| Compound | Space group | System | Functional | Remark | Ionization energy of the lowest-energy surface (HSE06) [eV] | EA (HSE06) [eV] |
|---|---|---|---|---|---|---|
| Cs3LuH6 | P-1 | (110) surface plane | HSE06, as a correction to r2SCAN | about 1.1 eV more on a face of like energy | 4.16 | 0.27 |